Calculated properties

## bixbyite In2O3, Al-Mo pair (AlIn–MoIn), charge +3, on the In site with 6 O at 2.18 Å and the In site with 6 O at 2.13 to 2.23 Å, atom: Mo with 6 O at 1.82 to 2.18 Å, part of the defect
r2SCAN ΔSCF results
remark: such values missed their lab check, which had only other elements; less sure, as charge may have moved towards the hole
Mo 3d BE shift referenced to the molybdenum-on-indium defect with charge +3: -0.08 eV
Mo 3d XPS shift due to final-state effects (referenced to molybdenum substituting for indium in the +3 charge state): 0.03 eV

## alpha-Al2O3 in R-3c, substitutional Hg impurity at the Al site (HgAl), charge 0, spin 1/2, about C1 symmetry, nucleus: Hg with 6 O at 2.05 to 2.31 Å, part of the defect, 2.2 Å from the atom with the most spin
r2SCAN on HSE06 geometries results
remark: the isotropic part lacks core polarization
isotropic ¹⁹⁹Hg hyperfine coupling a: -1052 MHz
anisotropic ¹⁹⁹Hg hyperfine constant b (A∥ = a + 2b): 137 MHz

## wurtzite ZnO(0001) thin film sandwiched between IrAl(110) electrodes under short-circuit conditions, 8 cation layers thick, CsCl-type IrAl strained to match the film, abrupt interfaces, single domain
r2SCAN+rVV10 results
remark: not checked against measurements; the electrode is strained by up to 6.5%; an electrode reconstructed
mid-film strain along the film normal, referenced to bulk with identical in-plane lattice constants: 0.1 %

## perovskite BaTiO3 with 2 Nd for Ba and 2 Al for Ti in 8 formula units, one quasi-random cell, stress-free, space group Cm
DFT (PBEsol) results
remark: not checked against measurements
frequency of the lowest optical mode at Γ in the 40-atom cell without LO-TO splitting: 52 cm^-1
highest long-wavelength optical phonon frequency (40-atom cell, no longitudinal-transverse splitting): 799 cm^-1

## hydroxylated wurtzite ZnO(10-10), with 3.0 terminal OH, 3.0 bridging OH and 3.0 H2O per nm² of surface, reacted HCOOH (split into CHO2 (on Zn) and H (on O)), adsorption density 0.75 nm⁻²
r2SCAN on r2SCAN+rVV10 geometries results
remark: other products may be lower
E_vac(with adsorbate) − E_vac(without adsorbate): 0.08 eV

## amorphous In-Ga-Zn oxide (In:Ga:Zn = 4:1:1), Ga atom (bonded to 4 O; to 5 O without the defect; 2.49 Å from the defect) at interstitial H (charge -1; as a hydroxyl; nearest metals Ga at 2.5 Å, Ga at 2.5 Å, In at 2.6 Å, In at 2.7 Å and In at 2.8 Å)
DFT (r2SCAN) results
remark: not checked against measurements; a learned potential made the glass; the structure isn't a minimum in HSE06; metals trap two of the electrons, and in HSE06 such forms are almost never as stable as charge +1; without the cell's charged background, about 0.2 eV higher per unit of positive charge; with the core hole its sign may differ
initial-state chemical shift of the Ga 1s binding energy from its mean in the defect-free film: 0.47 eV
initial-state Ga 1s core-level binding energy shift relative to the same atom in the defect-free structure: 0.54 eV

## non-crystalline In–Ga–Zn oxide with [In]:[Ga]:[Zn] = 5:1:6, O atom (bonded to 1 In, 1 Ga and 2 Zn; 2.51 Å from the defect) at interstitial H (charge -1; as H on metal; nearest metals In at 1.8 Å, Ga at 2.2 Å, Zn at 2.6 Å, Zn at 2.7 Å and Ga at 2.9 Å)
HSE06 on r2SCAN geometries results
remark: such values missed their lab check; a learned potential made the glass; usually not the lowest form at this charge; the sign means little, as η is near 1
¹⁷O C_Q: 1.51 MHz

## P42/nmc tetragonal Hf0.5Zr0.5O2, Ba on 3.12% of cation sites, compensating O vacancies on 1.56% of O sites, epitaxially strained to the (001) plane of the polar phase at +3% biaxial strain, in its own lowest-energy orientation, single Zr16Hf15BaO63 SQS
DFT (PBEsol) results
remark: the same calculation in r2SCAN+rVV10 missed its lab check; the tetragonal cell is distorted, and is tetragonal only on average
relative energy (polar Pca2_1 film = 0): 41.3 meV per formula unit